| formula | space group | functional | CIELAB lightness L* | a* | yellowness (b*) | CIELAB chroma C* |
|---|---|---|---|---|---|---|
| Y₄AgTeSe₂ | P2/m | r2SCAN+rVV10 | 71 | -2 | 18 | 18 |
| Mo₄GaAlC₂ | P6̄m2 | r2SCAN | 74 | 13 | 7 | 15 |
| Sc₆RhIn₅ | Cmmm | r2SCAN | 75 | 2 | 1 | 3 |
| VMo₂ | Cmcm | r2SCAN | 82 | -2 | 3 | 4 |